DFT results

Formula & Case & Method & Remark & Result \\
\hline
pristine (0001) facet of α-phase Al$_{2}$O$_{3}$ & surface Al atom (bonded to 3 O, and to O of the adsorbate; 0.3 Å above the adsorbate-free surface's top heavy atom) beside intact adsorbed WOCl4, coverage 0.73 per nm² & r²SCAN ΔSCF on r²SCAN+rVV10 geometries & its lab check passed, but had no case like this; partly dissociated, with a bond stretched by over 18%; its calibration, in a metal, may not carry over; at best metastable, as a reacted form is lower; a bond of the surface opens & Al 2p3/2 core-level binding energy (CLBE, from the surface's pre-adsorption vacuum level, aligned to one measured peak) 78.78 eV \\
bare Al(111) & surface Al atom (bonded to 4 Al, and to Cl and W of the adsorbate; 1.2 Å above the adsorbate-free surface's top heavy atom) beside the adsorbed product of the step WCl4* → WCl3* + Cl* (earlier: WCl5 dissociates at its bond to Cl), coverage 0.91 per nm² & RPBE ΔSCF on r²SCAN+rVV10 geometries & its lab check passed, but had no case like this; the product may have lower forms & Al 2p3/2 BE (vs. E$_{F}$, one-point calibration to experiment) 72.73 eV; ΔE$_{B}$(Al 2p3/2) relative to the substrate line 0.08 eV \\